DFT results

- Ge1 O12 Sr4 Ti3 (space group R-3m): G0W0 with spin-orbit coupling computed E_gap 4.04 eV